La4Se3S in Pm-3m
functional: r2SCAN+rVV10
a* minus b* in the CIE L*a*b* colour space: 2.0

Co3NiSi8 in Pm-3m
functional: r2SCAN
a* minus b* in the CIE L*a*b* colour space: 9.0

MgTi3N4 in I4/mmm
functional: r2SCAN
a* minus b* in the CIE L*a*b* colour space: 10

Li2BaTb2Sc2Te6 in R-3m
functional: r2SCAN
a* minus b* in the CIE L*a*b* colour space: 31

PtAlSn in F-43m
functional: r2SCAN
a* minus b* in the CIE L*a*b* colour space: 31

Li3CaSi8 in P-3m1
functional: r2SCAN
a* minus b* in the CIE L*a*b* colour space: 1.0

CuAu3Ga4Al4 in P-43m
functional: r2SCAN
a* minus b* in the CIE L*a*b* colour space: 21

Mg3Hf2N4 in R-3m
functional: r2SCAN
a* minus b* in the CIE L*a*b* colour space: 19

Zr2CN in I4_1/amd
functional: r2SCAN
a* minus b* in the CIE L*a*b* colour space: 14

rutile chromium dioxide in P4_2/mnm
functional: r2SCAN
a* minus b* in the CIE L*a*b* colour space: 10

Mg4Cu15Ag5CdZn15 in R-3m
functional: r2SCAN
a* minus b* in the CIE L*a*b* colour space: 22

MgCuSn in Pnma
functional: r2SCAN
a* minus b* in the CIE L*a*b* colour space: 11

Mg3Pt4In8 in Pm-3m
functional: r2SCAN+rVV10
a* minus b* in the CIE L*a*b* colour space: 3.0

D022 hafnium trialuminide
functional: r2SCAN
a* minus b* in the CIE L*a*b* colour space: 1.0

L12 Cu3Au in Pm-3m
functional: r2SCAN
a* minus b* in the CIE L*a*b* colour space: -10

ScInO in R-3m
functional: r2SCAN
a* minus b* in the CIE L*a*b* colour space: 8.0

YSiS in P31m
functional: r2SCAN
a* minus b* in the CIE L*a*b* colour space: 4.0